## gaseous Sb(CF3)Cl2, name: dichloro(trifluoromethyl)antimony
binary-encounter-Bethe (BEB) theory on G0W0 levels//ωB97X-D3(BJ) results
remark: not checked against measurements
total electron-impact ionization cross section at 12 eV: 0.161 Å²
total electron-impact ionization cross section at 15 eV: 1.61 Å²
total electron-impact ionization cross section at 20 eV: 4.70 Å²
total electron-impact ionization cross section at 30 eV: 9.62 Å²
total electron-impact ionization cross section at 50 eV: 14.0 Å²
total electron-impact ionization cross section at 70 eV: 15.2 Å²

## gaseous CrCl2, name: chromium dichloride
binary-encounter-Bethe (BEB) theory on G0W0 levels//ωB97X-D3(BJ) results
remark: not checked against measurements
total electron-impact ionization cross section at 12 eV: 0.164 Å²
total electron-impact ionization cross section at 15 eV: 1.71 Å²
total electron-impact ionization cross section at 20 eV: 4.17 Å²
total electron-impact ionization cross section at 30 eV: 7.29 Å²
total electron-impact ionization cross section at 50 eV: 9.79 Å²
total electron-impact ionization cross section at 70 eV: 10.3 Å²

## gaseous RhMeF2, name: difluoro(methyl)rhodium
binary-encounter-Bethe (BEB) theory on G0W0 levels//ωB97X-D3(BJ) results
remark: not checked against measurements
total electron-impact ionization cross section at 12 eV: 0.176 Å²
total electron-impact ionization cross section at 15 eV: 0.939 Å²
total electron-impact ionization cross section at 20 eV: 3.16 Å²
total electron-impact ionization cross section at 30 eV: 6.54 Å²
total electron-impact ionization cross section at 50 eV: 9.66 Å²
total electron-impact ionization cross section at 70 eV: 10.7 Å²

## gaseous Nb(O)H(OiPr)2, name: hydridodiisopropoxooxoniobium
binary-encounter-Bethe (BEB) theory on Hartree-Fock orbitals with an ωB97M-V threshold results
remark: not checked against measurements
total electron-impact ionization cross section at 12 eV: 0.156 Å²
total electron-impact ionization cross section at 15 eV: 1.52 Å²
total electron-impact ionization cross section at 20 eV: 6.31 Å²
total electron-impact ionization cross section at 30 eV: 14.0 Å²
total electron-impact ionization cross section at 50 eV: 21.0 Å²
total electron-impact ionization cross section at 70 eV: 23.1 Å²

## gaseous SnH3(SiH3), name: trihydrido(silyl)tin
binary-encounter-Bethe (BEB) theory on G0W0 levels//ωB97X-D3(BJ) results
remark: not checked against measurements
total electron-impact ionization cross section at 12 eV: 0.409 Å²
total electron-impact ionization cross section at 15 eV: 2.21 Å²
total electron-impact ionization cross section at 20 eV: 5.08 Å²
total electron-impact ionization cross section at 30 eV: 8.52 Å²
total electron-impact ionization cross section at 50 eV: 10.3 Å²
total electron-impact ionization cross section at 70 eV: 10.1 Å²

## gaseous AlCl2(OSiMe3), name: dichloro(trimethylsiloxo)aluminium
binary-encounter-Bethe (BEB) theory on G0W0 levels//ωB97X-D3(BJ) results
remark: not checked against measurements
total electron-impact ionization cross section at 12 eV: 0.243 Å²
total electron-impact ionization cross section at 15 eV: 2.50 Å²
total electron-impact ionization cross section at 20 eV: 8.22 Å²
total electron-impact ionization cross section at 30 eV: 16.0 Å²
total electron-impact ionization cross section at 50 eV: 22.1 Å²
total electron-impact ionization cross section at 70 eV: 23.2 Å²

## gaseous GaCl2(hfac), name: dichloro(hexafluoroacetylacetonato)gallium
binary-encounter-Bethe (BEB) theory on G0W0 levels//ωB97X-D3(BJ) results
remark: not checked against measurements
total electron-impact ionization cross section at 12 eV: 0.0994 Å²
total electron-impact ionization cross section at 15 eV: 1.72 Å²
total electron-impact ionization cross section at 20 eV: 5.78 Å²
total electron-impact ionization cross section at 30 eV: 13.6 Å²
total electron-impact ionization cross section at 50 eV: 21.7 Å²
total electron-impact ionization cross section at 70 eV: 24.7 Å²

## gaseous WOCl4(OH2), name: aquatetrachlorooxotungsten
binary-encounter-Bethe (BEB) theory on G0W0 levels//ωB97X-D3(BJ) results
remark: not checked against measurements
total electron-impact ionization cross section at 12 eV: 0.281 Å²
total electron-impact ionization cross section at 15 eV: 2.76 Å²
total electron-impact ionization cross section at 20 eV: 8.00 Å²
total electron-impact ionization cross section at 30 eV: 15.0 Å²
total electron-impact ionization cross section at 50 eV: 20.8 Å²
total electron-impact ionization cross section at 70 eV: 22.0 Å²